Calculated properties

alpha-quartz SiO2 in P3221, As on Si's site next to N on O's site, charge +1, spin 1/2, about C1 symmetry, nucleus: O with 1 Si at 1.67 Å and 1 As at 1.68 Å, 2.75 Å from the atom with the most spin / PBEsol on HSE06 geometries / isotropic hyperfine interaction with the oxygen-17 nucleus -7.59 MHz / b(¹⁷O) in A∥ = a + 2b -6.79 MHz / oxygen-17 quadrupole coupling constant (QCC) -8.13 MHz / ∫(ρ↑ − ρ↓) dV over the atom's Voronoi cell 0.037 electrons